r2SCAN run on tetragonal ThCeC in P4/nmm, No. 129 finished: E_form = -0.25 eV per atom
r2SCAN run on rhombohedral CoNiO₃ in R-3m, No. 166 finished: E_form = -1.01 eV per atom
r2SCAN+rVV10 run on tetragonal MnLi₂Se₂ in P-42m, No. 111 finished: E_form = -1.12 eV per atom
PBE run on Pd3VTe4 in P-43m finished: E_form = -0.32 eV per atom
r2SCAN run on monoclinic HfMgGdLaO₆ in P2₁, No. 4 finished: E_form = -3.61 eV per atom
HSE06 run on orthorhombic HfNa₂Cs₂Te₄ in C222, No. 21 finished: E_form = -1.14 eV per atom
r2SCAN+rVV10 run on trigonal HgPd₂Sb₂ in P3m1, No. 156, ISPIN = 1 finished: E_form = -0.30 eV per atom
r2SCAN+U run on orthorhombic ThCrI₄Br₂ in Immm, No. 71 finished: E_form = -1.18 eV per atom